Computed values

Formula; Symmetry; Theory; Volume, as a learned potential alone relaxes it [Å³ per atom]; Formation energy, as a learned potential alone relaxes it [eV per atom]; Energy above rivals, as a learned potential alone relaxes it [meV per atom]
Mn2RbPTe; I4mm; a learned potential, which relaxed it where DFT didn't; 27.33; -0.653; 151
FeMoO4; F-43m; the learned potential PET-OMATPES, at its own relaxed structure and not DFT's; 25.30; -1.806; 93